r²SCAN predicts that a Gd_Y center in trigonal YOF has a unpaired electrons outside 4f shells (charge 0) of 0.0, a unpaired electrons outside 4f shells (charge -1) of 1 and a unpaired electrons outside 4f shells (charge -2) of 0.0.
r²SCAN gives Gd on Si's site in 3C-SiC in F-43m (remark: the spin is unsure) a unpaired electrons outside 4f shells (charge 0) of 1 and a unpaired electrons outside 4f shells (charge -1) of 0.0.
r²SCAN predicts that an Er_Si center in α-Si3N4 (on the 6c site with 4 N neighbours at a mean 1.74 Å) has a unpaired electrons outside 4f shells (charge +1) of 0.0, a unpaired electrons outside 4f shells (charge 0) of 1 and a unpaired electrons outside 4f shells (charge -1) of 0.0.
r²SCAN gives a Gd_Al center in ordered In0.125Al0.875N in Cm (an ordered alloy, on the 2a site with 4 N neighbours at a mean 1.91 Å) a unpaired electrons outside 4f shells (charge +1) of 1 and a unpaired electrons outside 4f shells (charge 0) of 0.0.
r²SCAN predicts that Er on the Sn site in tetragonal rutile tin dioxide has a unpaired electrons outside 4f shells (charge 0) of 1 and a unpaired electrons outside 4f shells (charge -1) of 0.0.
r²SCAN predicts that Si on Dy's site in Dy2O3 in Ia-3 (on the 24d site with 6 O neighbours at a mean 2.28 Å) has a unpaired electrons outside 4f shells (charge +1) of 0.0 and a unpaired electrons outside 4f shells (charge 0) of 1.
r²SCAN gives a Gd_Zr center in ordered Hf0.5Zr0.5O2 in Cmmm a unpaired electrons outside 4f shells (charge 0) of 1 and a unpaired electrons outside 4f shells (charge -1) of 0.0.
r²SCAN gives a Gd_Si center in zinc-blende Ge0.5Si0.5 a unpaired electrons outside 4f shells (charge +1) of 0.0, a unpaired electrons outside 4f shells (charge 0) of 1 and a unpaired electrons outside 4f shells (charge -1) of 0.0.
r²SCAN gives an Er_Al center in wurtzite AlN a unpaired electrons outside 4f shells (charge +1) of 1 and a unpaired electrons outside 4f shells (charge 0) of 0.0.